With RPBE, we obtain for an As dangling bond (backed by one Al, one Ga and one In) near the interface of Al2O3 on As-terminated In0.5Ga0.5As(001) (1.0 Å into the In0.5Ga0.5As from interface 2, the lower As-terminated (001) face of In0.5Ga0.5As against Al2O3, total charge 0, reaction: As-H + HCl → As-Cl + H2) (remark: one path at one site in one model; an end point may not be fully relaxed; not checked against measurements) an initial-state energy relative to the isolated neutral passivated site and gas-phase HCl of 2.21 eV and an energy of the separated products relative to the separated reactants of 0.62 eV.
With HSE06, we obtain for a silicon dangling bond back-bonded to three oxygen atoms near the interface of SiO₂ with Si(110) (4.3 Å into the amorphous SiO2 from interface 2, total charge 0, reaction: Si-H + HCl → Si-Cl + H2) (remark: one path at one site in one model; the reactants have a lower arrangement; not checked against measurements) an initial-state energy relative to the isolated neutral passivated site and gas-phase HCl of 1.27 eV.